Simulation summary

DSH run on monoclinic Si2C3 (No. 8) finished: computed widest gap in the density of states around EF = 1.551 eV, computed gap between the highest occupied and lowest unoccupied levels = 1.551 eV
DD-r2SCANH run on orthorhombic Ti2HfGeO8 (No. 25), point defect Bi_Ge, 1 out of 4 (remark: doubtful) finished: computed widest gap in the density of states around EF = 1.577 eV
r2SCAN-L run on Cs3TeO3F3 (R3), S substituting for O, 1 in 9 finished: computed widest gap in the density of states around EF = 2.571 eV, computed gap between the highest occupied and lowest unoccupied levels = 2.571 eV
HSE06 run on Zn4P6N12Se (I-43m), O substituting for N, 1 in 24 finished: computed widest gap in the density of states around EF = 5.396 eV, computed gap between the highest occupied and lowest unoccupied levels = 0.000 eV